DFT results

DFT-r2SCAN run on NiOs2Ir2 (I4/mmm) finished: bulk modulus B0 = 337 GPa
r²SCAN+rVV10 run on ReOCl3 (P42/mnm) finished: bulk modulus B0 = 34 GPa
DFT-r2SCAN run on PaAl2 (I4_1/amd) finished: bulk modulus B0 = 89 GPa
DFT-r2SCAN run on V3Si5P (C2) finished: bulk modulus B0 = 187 GPa
DFT-r2SCAN run on KAl(CO3)2 (R-3m), no spin finished: bulk modulus B0 = 74 GPa
r²SCAN+rVV10 run on Tl2AgSbSe3 (P2_13) finished: bulk modulus B0 = 22 GPa
DFT-r2SCAN run on UTc2B6 (R-3m) finished: bulk modulus B0 = 273 GPa
DFT-PBE run on VMoN2 (P-6m2) finished: bulk modulus B0 = 339 GPa
DFT-r2SCAN run on LaZr2S4 (P2/m) finished: bulk modulus B0 = 81 GPa
DFT-PBE run on hexagonal La2O2S finished: bulk modulus B0 = 98 GPa
DFT-r2SCAN run on Pt8In2P (P4/mmm) finished: bulk modulus B0 = 224 GPa
DFT-PBE run on HoPd2Ge (Pnma) finished: bulk modulus B0 = 119 GPa
DFT-r2SCAN run on RbIn2SbO6 (R-3) finished: bulk modulus B0 = 53 GPa
DFT-r2SCAN run on NaZrS2 (P6_3/mmc) finished: bulk modulus B0 = 65 GPa
DFT-r2SCAN run on Ni2Zr3S6 (R3) finished: bulk modulus B0 = 89 GPa
DFT-r2SCAN run on NiTi4BN4 (P4/nmm) finished: bulk modulus B0 = 277 GPa